1. gas-phase reaction OsO2 → OsO + O: a collision-limit estimate on CCSD(T)//PBE0-D3(BJ) (remark: not checked against measurements; spin-orbit coupling is treated only roughly; a ground state's spin is unsure; a large T1 diagnostic; the program warned about an electronic state) log10 of an upper bound on the high-pressure rate constant in s⁻¹ (200 °C) -52.4, log10 of an upper bound on the high-pressure rate constant in s⁻¹ (300 °C) -40.4, log10 of an upper bound on the high-pressure rate constant in s⁻¹ (400 °C) -32.0
2. gas-phase reaction Ta(SiH3)F4 → Ta(SiH3)F3 + F: a collision-limit estimate on CCSD(T)//PBE0-D3(BJ) (remark: not checked against measurements) log10 of an upper bound on the high-pressure rate constant in s⁻¹ (200 °C) -46.9, log10 of an upper bound on the high-pressure rate constant in s⁻¹ (300 °C) -35.6, log10 of an upper bound on the high-pressure rate constant in s⁻¹ (400 °C) -27.7